Calculated properties

Compound	Space group	Method	Remark	Result
monoclinic Zn$_5$MgSe$_6$	#8	r²SCAN+D3(BJ)	-	direction-averaged hole mass m$_h$ (harmonic mean) 0.340 m₀; ΔH$_{mix}$ relative to MgSe (R3m) and ZnSe (R3m) 8.918 meV atom⁻¹
hexagonal ScTeH	#187	DFT (LDA)	-	direction-averaged hole mass m$_h$ (harmonic mean) 0.071 m₀; G$_H$ 71.36 GPa; E$_{Hill}$ 169.6 GPa; elastic constant C$_{11}$ 172.5 GPa; elastic constant C$_{12}$ 43.60 GPa
tetragonal PbSn$_4$Te$_5$	#79	DFT (r2SCAN)	doubtful: the gap is so narrow that the bands may be inverted	direction-averaged hole mass m$_h$ (harmonic mean) 0.042 m₀
trigonal Hg$_2$BeTe$_3$	#156	DFT (r2SCAN)	doubtful: the gap is so narrow that the bands may be inverted	direction-averaged hole mass m$_h$ (harmonic mean) 0.078 m₀
triclinic In$_3$ZnPTe$_4$	#1	DFT-PBEsol	-	direction-averaged hole mass m$_h$ (harmonic mean) 0.175 m₀
hexagonal NaGeAs	#186	DFT (r2SCAN)	-	direction-averaged hole mass m$_h$ (harmonic mean) 0.354 m₀
tetragonal CdCsP	#129	DFT (r2SCAN)	doubtful	direction-averaged hole mass m$_h$ (harmonic mean) 0.550 m₀
trigonal CdLuCsBr$_6$	#149	DFT-PBEsol	doubtful	direction-averaged hole mass m$_h$ (harmonic mean) 3.010 m₀
monoclinic ordered Ga$_{0.5}$Al$_{0.5}$As$_{0.5}$P$_{0.25}$Sb$_{0.25}$	#3	HISS	-	direction-averaged hole mass m$_h$ (harmonic mean) 0.223 m₀; G$_H$ 47.85 GPa; E$_{Hill}$ 119.0 GPa; highest zone-center phonon frequency of the computed cell 406.1 cm-1; ΔH$_{mix}$ relative to Ga$_2$Al$_2$As$_3$Sb (Cmm2) and Ga$_2$Al$_2$P$_3$Sb (Cmm2) 3.040 meV atom⁻¹; VRH Poisson's ratio 0.243
trigonal PtSn$_2$Hf$_2$S$_{10}$	#164	TM	-	direction-averaged hole mass m$_h$ (harmonic mean) 1.804 m₀
tetragonal AgLi$_3$Br$_4$	#121	DFT (LDA)	doubtful	direction-averaged hole mass m$_h$ (harmonic mean) 1.132 m₀
ScAlB2N4	Pm	DFT (LDA)	-	direction-averaged hole mass m$_h$ (harmonic mean) 1.228 m₀
LaAgMoWO8	I-4	r²SCAN+rVV10	-	direction-averaged hole mass m$_h$ (harmonic mean) 5.568 m₀; ΔH$_{mix}$ relative to LaAgMo$_2$O$_8$ (I$\bar{4}$) and LaAgW$_2$O$_8$ (I$\bar{4}$) -1.312 meV atom⁻¹
tetragonal Ga$_2$CO	#122	vdW-DF3-opt1	-	direction-averaged hole mass m$_h$ (harmonic mean) 0.906 m₀
Rb3Al2GaBi3H3	R3	DFT-PBEsol	-	direction-averaged hole mass m$_h$ (harmonic mean) 0.057 m₀; G$_H$ 14.68 GPa; E$_{Hill}$ 36.49 GPa; highest zone-center phonon frequency of the computed cell 1553 cm-1; ΔH$_{mix}$ relative to RbGaBiH (P3m1) and RbAlBiH (P3m1) 1.886 meV atom⁻¹; VRH Poisson's ratio 0.243
cubic AlRhTiMg	#216	DFT (LDA)	-	direction-averaged hole mass m$_h$ (harmonic mean) 1.021 m₀; G$_H$ 68.26 GPa; E$_{Hill}$ 177.8 GPa; elastic constant C$_{11}$ 194.1 GPa; elastic constant C$_{12}$ 127.8 GPa
triclinic Li$_5$NaCl$_3$Br$_3$	#1	DFT (r2SCAN)	doubtful	direction-averaged hole mass m$_h$ (harmonic mean) 1.843 m₀
MgPb2SnTe4	P2/m	r²SCAN+rVV10	doubtful: the gap is so narrow that the bands may be inverted	direction-averaged hole mass m$_h$ (harmonic mean) 0.058 m₀
tetragonal InAuBa$_2$O$_4$	#123	SCAN	doubtful	direction-averaged hole mass m$_h$ (harmonic mean) 0.635 m₀
trigonal PtKO$_6$I	#149	DFT (r2SCAN)	doubtful: two programs disagree under PBEsol	direction-averaged hole mass m$_h$ (harmonic mean) 8.492 m₀
monoclinic ordered AgAlSe$_{1.5}$S$_{0.5}$	#5	SCAN	doubtful	direction-averaged hole mass m$_h$ (harmonic mean) 0.575 m₀
hexagonal NaCsTe	#187	DFT-PBEsol	-	direction-averaged hole mass m$_h$ (harmonic mean) 0.606 m₀; G$_H$ 7.75 GPa; E$_{Hill}$ 19.77 GPa; elastic constant C$_{11}$ 33.39 GPa; elastic constant C$_{12}$ 16.27 GPa
monoclinic InTlCs$_2$Cl$_4$	#10	DFT-PBEsol	doubtful	direction-averaged hole mass m$_h$ (harmonic mean) 1.383 m₀
tetragonal CdPbSe$_2$	#115	MN15-L	-	direction-averaged hole mass m$_h$ (harmonic mean) 0.747 m₀